DFT results

Task: estimate the r2SCAN result for tetragonal Al₄Ba [I4/mmm].
Answer: volume per atom 23.6 Å³ per atom

Task: estimate the LDA result for rhombohedral BaO₃Ti (under biaxial strain of -2.4% in the (0001) plane).
Answer: average electron effective mass 0.59 m0
In experiments on BaO3Ti (P4mm), the electron mass is 6.5 m_e (n-type).

Task: estimate the PBEsol result for monoclinic Ni₄SiV₃ [Pm].
Answer: average distance from the V site to the atoms in its nearest-neighbour shell 2.488 Å

Task: estimate the PET-MAD-S 1.6 (machine-learned potential) result for TiNbGe4 [F222].
Answer: formation enthalpy -0.37 eV atom⁻¹